Q: What does HSE06 give for the (110) surface of TaMn4Al3 in P4/mmm (6.3 Å thin film)?
A: The work function Φ is 4.33 eV.

Task: estimate the SevenNet-l3i5 (machine-learned potential) result for P substituting for N (site 4 of 5) in HfZr6C2N5 in Imm2 (1 in 10).
Answer: substitution energy 1.80 eV

Task: estimate the r2SCAN result for Ni8P in I4/mmm (remark: doubtful).
Answer: VRH shear modulus G 85.01 GPa, VRH-averaged elastic modulus E 225.8 GPa, elastic stiffness constant C11 372.3 GPa, elastic stiffness constant C12 106.2 GPa, elastic stiffness constant C13 180.1 GPa and elastic stiffness constant C33 291.9 GPa

Task: estimate the PBEsol result for the (100) surface of La2Pd2Sn in P4/mbm (7.8 Å thin film).
Answer: surface energy 1.23 J m-2

Task: estimate the PBEsol result for the (100) surface of NaAgF2 in C2/m (5.4 Å film).
Answer: conduction band minimum below the vacuum level 3.64 eV

Task: estimate the HSE06 result for Mg_{Ga} (site 2 of 2) in Sc3In3Ga2N8 in P2/m (1 of 4 replaced) (remark: doubtful: the cell isn't fully relaxed).
Answer: substitution energy -0.22 eV

Task: estimate the HSE06+D3 result for a 2D slab of strontium hydride iodide in P4/nmm (2L).
Answer: conduction band minimum below the vacuum level 2.26 eV

Task: estimate the PBEsol result for neutral V_{Sb} (next to 3 Al and 1 Ga) in Ga4Al3Sb7 in R3 (calculated in a cell of 28 atoms).
Answer: calculated maximum gap around the Fermi energy 0.399 eV and calculated energy gap between occupied and unoccupied states 0.000 eV

Task: estimate the HSE06 result for a neutral Zr vacancy in Zr2Co2Au in P4/mbm (30-atom cell, from the pure elements) (remark: doubtful: it includes the strain energy of another functional's geometry).
Answer: defect formation energy -3.57 eV

Task: estimate the MS0 result for Be_{Pt} in PtCoO2 in R-3m (1 of 7 replaced) (remark: doubtful: it includes the strain energy of another functional's geometry).
Answer: substitution energy -1.03 eV

Task: estimate the r2SCAN result for neutral Si_{i} in Si13C in Imm2 (calculated in a cell of 28 atoms).
Answer: greatest distance moved by any host atom 1.046 Å

Task: estimate the LDA (VWN) result for a neutral Ir vacancy (next to 12 Ir) in RuIr3 in P4/mmm (32-atom cell).
Answer: electronic density of states near the Fermi level (within about 0.4 eV) 0.944 states/eV per atom

Q: What does MACE-MPA-0+D3(BJ) (machine-learned potential) give for H2AlCl5 in P1 (remark: doubtful: it relaxed to a cell whose proportions differ from the given one's by over 8%)?
A: The cell volume per atom is 24.5 Å3/atom.

Task: estimate the r²SCAN+rVV10 result for BaSrCd2Cr4O16 in P-4m2 (remark: doubtful).
Answer: CBM effective mass 4.54 m0

Task: estimate the PBEsol result for neutral Zr_{Zn} in ZrCo2Zn in P4/mmm (pure-element reservoirs, 32-atom supercell).
Answer: defect formation energy 0.46 eV

Task: estimate the BEEF-vdW result for neutral O_{i} in V5RuGa2 in P-4m2 (calculated in a cell of 32 atoms).
Answer: electronic density of states near the Fermi level (within about 0.4 eV) 0.901 states/eV per atom

Q: What does r2SCAN give for the (010) surface of Ni3Cu in C2/m (6.2 Å thin film)?
A: The surface energy is 2.36 J m-2.

Q: What does HISS give for Ba5Hf4S13 in I4/mmm?
A: The calculated maximum gap around the Fermi energy is 1.793 eV and the calculated energy gap between occupied and unoccupied states is 1.793 eV.

Task: estimate the r2SCAN result for W3B4 in Immm.
Answer: cell volume per atom 9.7 Å3/atom

Q: What does r2SCAN give for N_{O} in La3ScO in R-3m (1 of 7 replaced)?
A: The a-axis lattice constant is 7.263 Å, the unit-cell edge length c is 8.896 Å, the mean dopant–neighbour distance over the 6 closest atoms is 2.542 Å and the relative change in volume per atom is 0.422 %.

Q: What does PBEsol give for CaAg2ZnF8 in C2/m (remark: without LO-TO splitting)?
A: The top zone-centre optical mode is 465 1/cm.

Task: estimate the mTASK result for the (100) surface of BaAg3Sn in I4mm (5.0 Å thin film).
Answer: electronic density of states near the Fermi level (within about 0.2 eV) 0.450 states/eV per atom

Q: What does HSE06 give for the (001) surface of In2SnO5 in Cmcm (5.2 Å film)?
A: The calculated min. direct gap is 2.240 eV.

Task: estimate the PBEsol result for In5GaNP4As in R3.
Answer: ΔE_mix vs. R3 In6NP4As and R3 Ga6NP4As -13.52 meV atom⁻¹